DFT results

Crystal; Functional; Remark; ΔE_diss(0 K) [eV]
gas-phase dissociation InMe2(PH3)⁻ (in loosely held pieces) → InMe(PH3) + CH3⁻; ωB97M-V//ωB97X-D3(BJ); not checked against measurements; 2.28
anion dissociation (MoH₂Cl⁻ → MoH₂ + Cl⁻, gas phase); ωB97M-V//ωB97X-D3(BJ); not checked against measurements; 2.35
gas-phase dissociation WCp2H⁺ → WCpH + Cp⁺; ωB97M-V//ωB97X-D3(BJ); not checked against measurements; 7.87
the gas-phase dissociation BCl(OiPr)⁻ (in loosely held pieces) → BCl⁻ + OiPr; ωB97M-V//ωB97X-D3(BJ); not checked against measurements; 5.55